DFT results

Cu₃O₄ in Fm3̄m, spin-unpolarized | r2SCAN meta-GGA | mean atomic volume 12.5 Å3/atom
Sc₃Cr₂O₃Cl₉ in P3̄ | r2SCAN+rVV10 | mean atomic volume 19.2 Å3/atom
CsLi₂P in R3̄m | r2SCAN meta-GGA | mean atomic volume 25.6 Å3/atom
TlCuOF in Ima2 | r2SCAN meta-GGA | mean atomic volume 15.3 Å3/atom
KAu3Se2 in P-3m1 | HSE06 hybrid DFT | mean atomic volume 30.7 Å3/atom
LiFe5Pd2N2 in I4/mmm | r2SCAN meta-GGA | mean atomic volume 11.4 Å3/atom
La₃Ni in Pnma | r2SCAN meta-GGA | mean atomic volume 30.5 Å3/atom
Bi₂S₁₁ in Pmn2₁, spin-unpolarized | r2SCAN meta-GGA | mean atomic volume 36.0 Å3/atom